Computed values

| Formula | Case | Theory | Remark | Result |
|---|---|---|---|---|
| calcium-doped Hf0.5Zr0.5O2 in the polar Pca2_1 phase, Ca on 6.25% of cation sites with compensating V_O on 3.12% of O sites | 0% biaxially strained (111) film, disorder represented by a single Hf15Zr15Ca2O62 SQS, concerted polarization flip via Pbcm as the oxygens pass between cations from one side of their plane to the other | r2SCAN+rVV10 | not checked against measurements | polarisation switching barrier 144.4 meV per formula unit; E_reversed − E_initial (dopants fixed in place) 1.3 meV per formula unit; Psp (half the switching charge along c) 64.2 μC/cm2; Ps (⊥ film plane) 37.2 μC/cm2 |
| polar orthorhombic (Pca21) Hf0.5Zr0.5O2 with N on 3.12% of the anion sites and compensating vacancies on 1.56% of the O sites | (111) film at +2% biaxial strain, one quasi-random Hf16Zr16O61N2 cell, uniform polarization reversal through the tetragonal structure | r²SCAN | not checked against measurements | polarisation switching barrier 35.8 meV per formula unit; E_reversed − E_initial (dopants fixed in place) -4.8 meV per formula unit; Psp (half the switching charge along c) 42.2 μC/cm2 |
| In-doped wurtzite GaN with In on 8.33% of cation sites | (0001) film, εxx = εyy = -3%, single SQS cell (Ga44In4N48), lowest unconstrained switching pathway found, 48 f.u. switched | DFT-LDA | not checked against measurements | polarisation switching barrier 135.5 meV per formula unit |
| zinc-doped Hf0.5Zr0.5O2 in the polar Pca2_1 phase, Zn on 3.12% of cation sites with compensating V_O on 1.56% of O sites | (001) film, εxx = εyy = 0%, single SQS cell (Zr16Hf15ZnO63), lowest unconstrained switching pathway found, 32 f.u. switched | GGA-PBEsol | not checked against measurements; the path passes a structure below both polar states | polarisation switching barrier 32.1 meV per formula unit |